Computed values

compound, space group, case, functional, result
Y3Te2S2, C2/m, -, r²SCAN+rVV10, net spin moment 0.00 Bohr magnetons per atom
rhombohedral gold chromium sulfide (AuCrS₂), "R3̄m, No. 166", (011̄2) slab, r2SCAN, surface formation energy 0.57 J m-2